First-principles data

LAK with a full core hole on r2SCAN geometries gives an O atom (of a hydroxyl; neighbours Zn at 1.95 Å (which has 4 O), In at 2.11 Å (6 O), In at 2.41 Å (6 O); H at 0.979 Å; 0.98 Å from the defect) at interstitial H (charge +1; as a hydroxyl; nearest metals Zn at 2.3 Å, Zn at 2.5 Å, In at 2.5 Å, In at 2.6 Å and In at 2.8 Å) in amorphous InGaZnO₄ (broadened by 1 eV, energy scale aligned to the experimental peak of ZnO) (remark: such values missed their lab check; a learned potential made the glass) an oxygen K-edge XAS onset (0.25 Mb cross-section threshold) of 533.51 eV, an E_centroid (O K-edge XAS, 528–548 eV) of 539.62 eV, a photon energy of the 1st of 3 absorption maxima at the oxygen K edge of 536.1 eV, an O K-edge XAS peak position (peak 2 of 3) of 539.3 eV and an energy of the 3rd of 3 peaks in the O K-edge XAS spectrum of 543.2 eV.

LAK with a full core hole on r2SCAN geometries predicts that the mean spectrum of 32 random O atoms in amorphous InGaZnO_x (In/Ga/Zn molar ratio 1/3/6) (defect-free model, absolute energies fixed by the experimental peak of ZnO, 1 eV broadening applied) (remark: such values missed their lab check; a learned potential made the glass) has an oxygen K-edge XAS onset (0.25 Mb cross-section threshold) of 532.16 eV, an E_centroid (O K-edge XAS, 528–548 eV) of 538.55 eV and an O K-edge NEXAFS peak energy (sole peak) of 534.8 eV.